DFT results

formula	symmetry	theory	computed Eg (direct) [eV]
SnCdSe2	P3m1	PBEsol0	1.187